r2SCAN+rVV10 predicts that FeB-type HfSi has a bulk modulus of 162 GPa.

DFT (r2SCAN) predicts that InAsO4 (P2_1/c) has a bulk modulus of 197 GPa.